Compound, Space group, System, Method, Result, measured
ZnS (zinc sulfide), "R3m, no. 160", -, HSE06, theoretical largest eigenvalue gap in the neighborhood of the Fermi level 3.723 eV; theoretical occupied-unoccupied gap 3.723 eV, "ZnS (cubic, F-43m): band gap 3.67 eV (298 K)"
TiPtSSe3, P3m1, "neutral Se vacancy (site 3 of 3), 24-atom cell, from the pure elements", PBE+D3(BJ), E_form 1.82 eV, -